When one fluorine atom captured by a single vacancy in cobalt in P63/mmc, no. 194 (FM state, F 9-fold coordinated to Co) is calculated with PBEsol on rescaled RPBE geometries (remark: not checked against measurements), the binding energy of interstitial F to the vacancy (positive if they attract, without zero-point energy) is 3.07 eV and the binding energy of interstitial F to the vacancy (positive if they attract, with zero-point energy from RPBE) is 3.10 eV.